First-principles data

* intermetallic VPtNi (space group #44), (010) face, 9.1 Å thin film: DFT (PBE) DOS within ~0.2 eV of EF 1.321 states/eV per atom
* Ni2CuAl (space group Pmm2), (110) surface, 8.3 Å film: r2SCAN meta-GGA DOS within ~0.2 eV of EF 0.602 states/eV per atom